With r2SCAN meta-GGA, we obtain for YGe2 (I4/mmm) a ρ_calc of 6.170 g/cm^3, a mean distance to the closest neighbouring atom of 2.813 Å, a lattice parameter a of 3.561 Å, a c-axis lattice parameter of 9.942 Å and a minimum Y–neighbor distance d_min of 3.000 Å.